DFT results

Within HSE, Ga substituting for Hg (site 3 of 3) in CdHg3ZnS5 (Cm) (1 in 9) is found to have a calculated widest gap near the Fermi level of 0.698 eV and a calculated gap between filled and empty levels of 0.000 eV.